DFT results

tetragonal Ni6Co8AlRu (I4/mmm) | DFT-LDA (remark: doubtful: it includes the strain energy of another functional's geometry) | enthalpy of mixing ΔH_mix from the P4/mmm end members Ni3Co4Al and Ni3Co4Ru -10.70 meV/atom